Simulation summary

Compound; Space group; Method; Remark; Result
Ba2CuSn2F14; C2/c, No. 15; r²SCAN+U; -; "nearest neighbours (Cu–F) 1.82 Å; nearest neighbours (Sn–F) 1.93 Å; nearest neighbours (Ba–F) 2.57 Å"
NaTl2InF6; Fm-3m; HSE06; -; "calculated least direct gap 5.49 eV; calculated band gap with spin-orbit coupling 5.31 eV; calculated least direct gap with spin-orbit coupling 5.31 eV"
Sr3V2H2O5; Immm, No. 71; r2SCAN; -; net moment 0.00 μB per atom
Y2Au4CdIn; P4/mmm; r2SCAN; -; "reflectance (450 nm) 47 %; reflectance (550 nm) 73 %; reflectance (633 nm) 77 %; reflectance (650 nm) 78 %"
Ni2MnSe4; C2/m, No. 12; r2SCAN; -; "shear modulus 30.6 GPa; Young's modulus 79.6 GPa; Poisson ratio 0.30; density 6.34 g/cm³; hydrostatic bulk modulus 63.9 GPa; universal anisotropy index 0.31"
KBaAg2Te4; I4mm; r²SCAN+rVV10; -; "interband ε2 (0.5 eV) 13; interband ε2 (0.75 eV) 3.6; interband ε2 (1 eV) 1.7; interband ε2 (1.25 eV) 0.92; interband ε2 (1.5 eV) 0.94; interband ε2 (2 eV) 0.57"
Rb2Li2USe4; C2/m, No. 12; HSE06; -; calculated band gap 2.68 eV
Ba2RhIrGa6; C2/m, No. 12; r2SCAN; metallic, and in good metals electrons carry most of the heat; "bulk over shear modulus 2.12; longitudinal sound speed 4.22 km/s; transverse sound speed 2.27 km/s; mean sound speed 2.54 km/s; Debye temperature 269 K; minimum lattice thermal conductivity 0.62 W/(m K)"
RbIn3Cr2O8(OH)6; R-3m, No. 166; r²SCAN shifted to the HSE06 gap; -; "onset of direct absorption at 1 per μm 4.12 eV; calculated onset above band gap 0.03 eV; onset of direct absorption at 10 per μm 4.38 eV; direct absorption at 589 nm 0.00 per μm; efficiency of an ideal solar cell 0.5 μm thick by direct absorption 0.0 %"
Ni2N; P4/mmm, No. 123; r2SCAN; -; mean interband ε2 from 800 to 2500 nm 23
ZnIBr2; P1, No. 1; r²SCAN+rVV10 shifted to the HSE06 gap; -; "refractive index at 589 nm (at 58° from c) 1.89; refractive index at 589 nm (at 19° from a) 1.92; refractive index at 589 nm (at 38° from b) 2.74"
Tb6NiBr10; P-1, No. 2; r²SCAN+rVV10 shifted to the HSE06 gap; -; "refractive index at long wavelengths 2.68; electronic permittivity 7.19; refractive index at 589 nm 1.74; birefringence at long wavelengths 0.164; birefringence at 589 nm 0.246; onset of direct absorption at 1 per μm 0.90 eV"
Cs3NaBe2F8; P-3m1; HSE06; -; calculated band gap 9.01 eV
YbRuRhGe2; I-4m2, No. 119; r2SCAN; -; "resistivity times mean free path along worst axis 17.8 ×10⁻¹⁶ Ω m²; spin polarisation of current 31 %"
KTl2MgF5; Immm, No. 71; r2SCAN; -; distance to the next valence band 0.07 eV
C4H9NO2; C2/c; r²SCAN+rVV10; -; distance to the next valence band 0.06 eV
TlPF6; R-3, No. 148; r2SCAN; -; "mean Bader charge (Tl) 0.96 e; mean Bader charge (P) 4.00 e; mean Bader charge (F) -0.83 e"
ordered Sr0.5Ca0.5Si2; I-4m2, No. 119; r2SCAN; -; energy of formation -0.40 eV per atom
ordered Hg0.5Cd0.5Po; R3m, No. 160; r²SCAN+rVV10; -; energy of formation -0.16 eV per atom
InGa2Cl7; Pna21, No. 33; r²SCAN+rVV10; -; "shear modulus 6.5 GPa; Young's modulus 16.8 GPa; Poisson ratio 0.30; density 3.08 g/cm³; hydrostatic bulk modulus 13.7 GPa; universal anisotropy index 0.47"
C5H6O4S3; C2/c, No. 15; r²SCAN+rVV10 shifted to the HSE06 gap; -; "refractive index at long wavelengths 1.89; electronic permittivity 3.58; refractive index at 589 nm 1.97; birefringence at long wavelengths 0.296; birefringence at 589 nm 0.378; Abbe number 14"
Sc3ZrPt4; I4/mmm, No. 139; r2SCAN; -; "unscreened plasma energy of free electrons 6.34 eV; least unscreened plasma energy over polarisations 6.08 eV; lowest plasmon 2.58 eV; width of clear window above plasmon 0.00 eV; plasmonic quality −ε1/ε2 at 633 nm 0.77; sunlight absorbed by an opaque piece 36 %"
MoRh4Pt4; I4/mmm, No. 139; r2SCAN; -; "plasma frequency 5.48 eV; rms Fermi velocity 4.21 ×10⁵ m/s; resistivity times mean free path 7.46 ×10⁻¹⁶ Ω m²; lowest plasma frequency 5.37 eV; highest plasma frequency 5.68 eV; resistivity times mean free path along best axis 6.73 ×10⁻¹⁶ Ω m²"
VPt2Zn; P4/mmm, No. 123; r2SCAN; -; volume 14.3 Å³ per atom